Crystal & Symmetry & System & Functional & Result \\
\hline
B2 PdAl & Pm-3m & Au substituting for Pd, 1 in 16 & r2SCAN & energy of substitution 1.11 eV \\
Nb5V3C3N5 & P3m1 & - & r2SCAN & density of states within about 0.4 eV of the Fermi energy 0.495 states/eV per atom \\